NbRuRhSn (I-4m2), 99Ru Mössbauer spectrum | r2SCAN meta-GGA | Ru IS vs. Ru metal -0.42 mm/s | signed quadrupole coupling constant (QCC) of Ru -0.23 mm/s | EFG tensor eigenvalue Vzz for Ru -2.99 ×10²¹ V/m² | asymmetry parameter η of the Ru EFG tensor 0.00